DFT results

crystal; symmetry; system; functional; result
Pb3Hg2S4Te; R3m; at 6 GPa; DFT-r2SCAN; volumetric strain -8.045 %
NpB2Ge; R-3m, rhombohedral; -; PBEsol+SOC; theoretical bandgap 0.0 eV
RuPd3Ir2Si3; Cm, monoclinic; -; DFT-r2SCAN; formation energy from the elements -0.5 eV atom⁻¹
Sr2RhPt3Si4; P-4m2, tetragonal; -; r2SCAN+SOC; theoretical bandgap 0.0 eV